Simulation summary

With transition-state theory on HSE06-D3(BJ)//r²SCAN+rVV10, we obtain for the reaction O-H* + WF6 → O-WF5* + HF (first ligand exchange) on OH-functionalized amorphous SiO2 (4.1 groups/nm²) (1.45 nm² supercell) (remark: r2SCAN+rVV10 missed its lab check on barriers; one patch of a glass that a learned potential made; the products lie above the transition state) a log10 k for the surface reaction of the adsorbed reactant (k in s⁻¹, 300 °C) of 5.4 and a log10 k for the surface reaction of the adsorbed reactant (k in s⁻¹, 400 °C) of 6.3.
With LDA, we obtain for perovskite SrTiO3 with 1 Hf for Ti in 4 formula units ((001) film at +1% biaxial strain, space group P1, pseudocubic axes a ≤ b) (remark: not checked against measurements; for one orientation of the dopants; omits the quantum motion that keeps real SrTiO3 non-polar; includes local shifts around the defects) a mean Ti polar displacement ⟨ua⟩ of 0.076 Å, a mean Ti polar displacement ⟨ub⟩ of 0.074 Å and an average polar shift of Ti in the c direction of 0.055 Å.